Computed values

reaction hfac* + HI* → Hhfac* + I* on Ir(111), Hhfac: hexafluoroacetylacetone (enol), hfac: hexafluoroacetylacetonate by optB88-vdW//rev-vdW-DF2 (remark: the same calculation in rev-vdW-DF2 missed its lab check; the top lies below the separated reactants or products) => transition-state energy relative to the separately adsorbed reactants -0.04 eV
step Si2H6* + Cl* → SiH3SiH2* + HCl* on the Si-terminated (111) facet of the C54 phase of TiSi2 by optB88-vdW//rev-vdW-DF2 (remark: the same calculation in rev-vdW-DF2 missed its lab check; only an estimate, as no saddle converged) => transition-state energy relative to the separately adsorbed reactants 1.06 eV
reaction CHCCCH2CHC* + O* → CHCCCHCHC* + OH* on the Rh(211) surface by rev-vdW-DF2 (remark: this method missed its lab check) => transition-state energy relative to the separately adsorbed reactants 1.17 eV
reaction N2H4* + I* → NH2NH* + HI* on the Mo(321) surface by optB88-vdW//rev-vdW-DF2 (remark: the same calculation in rev-vdW-DF2 missed its lab check) => transition-state energy relative to the separately adsorbed reactants 1.75 eV
reaction Ru(chd)* + O* → Ru(cyclo[CH2CHCHCHCHCH])* + OH* on Ru(10-11), chd: 1,3-cyclohexadiene by optB88-vdW//rev-vdW-DF2 (remark: the same calculation in rev-vdW-DF2 missed its lab check) => transition-state energy relative to the separately adsorbed reactants 1.25 eV
reaction SiF* + H* → HF* + Si* on Si-terminated hexagonal MoSi2(10-11) by optB88-vdW//rev-vdW-DF2 (remark: the same calculation in rev-vdW-DF2 missed its lab check) => transition-state energy relative to the separately adsorbed reactants 2.00 eV
reaction of adsorbed CoCl2 with adsorbed Si(CH3)3 to form adsorbed CoCl and SiCl(CH3)3 on Co(0001) by rev-vdW-DF2 (remark: this method missed its lab check; the saddle is only one stage's, and another may be higher; DFT didn't follow the whole path) => transition-state energy relative to the separately adsorbed reactants 1.49 eV
reaction Al(CH3CH(CH2)CH3)3Cl* + CoCl* → Al(CH3CH(CH2)CH3)2Cl* + Co(CH3CH(CH2)CH3)Cl* on Al/Co-terminated CoAl(110) by RPBE//rev-vdW-DF2 (remark: the program warned about an electronic state; may include the slab's own magnetism; further bonds break past the saddle) => transition-state energy relative to the separately adsorbed reactants 0.74 eV
reaction NiCl2* + Si* → NiCl* + SiCl* on Ni/Si-terminated NiSi(111) by rev-vdW-DF2 (remark: this method missed its lab check) => transition-state energy relative to the separately adsorbed reactants 0.55 eV
reaction of adsorbed N(CH3)2 with adsorbed CH3OH to form adsorbed HN(CH3)2 and CH3O on W(110) by rev-vdW-DF2 (remark: this method missed its lab check) => transition-state energy relative to the separately adsorbed reactants 0.46 eV
reaction AlH2* + CuI* → AlH2I* + Cu* on Cu(111) by r2SCAN+rVV10//rev-vdW-DF2 (remark: the same calculation in rev-vdW-DF2 missed its lab check; close to its periodic image, so may depend on the cell's size; a lower minimum lies just before the saddle; the top lies below the separated reactants or products) => transition-state energy relative to the separately adsorbed reactants -0.06 eV
reaction of adsorbed SiH4 with adsorbed F to form adsorbed SiH3 and adsorbed HF on the Si-terminated (110) facet of Mo3Si by r2SCAN+rVV10//rev-vdW-DF2 (remark: the same calculation in rev-vdW-DF2 missed its lab check) => transition-state energy relative to the separately adsorbed reactants 1.83 eV
reaction of adsorbed Si3H8 with adsorbed Br to form adsorbed SiH3SiH2SiH2 and adsorbed HBr on the Si-terminated (10-12) facet of TaSi2 by r2SCAN+rVV10//rev-vdW-DF2 (remark: the same calculation in rev-vdW-DF2 missed its lab check) => transition-state energy relative to the separately adsorbed reactants 1.75 eV
*NH3 + *F → *NH2 + *HF over Mo/N-terminated β-phase Mo2N(001) by optB88-vdW//rev-vdW-DF2 (remark: the same calculation in rev-vdW-DF2 missed its lab check; the program warned about an electronic state; a lower minimum lies just before the saddle) => transition-state energy relative to the separately adsorbed reactants 1.30 eV